- SnTeO5 [P2_1/c, no. 14], (100) surface: r²SCAN+rVV10 ionization potential (semilocal DFT) 8.07 eV, χ (semilocal DFT) 6.78 eV
- CdGa2S4 [I-4], (100) surface: r²SCAN+rVV10 ionization potential (semilocal DFT) 7.45 eV, χ (semilocal DFT) 4.62 eV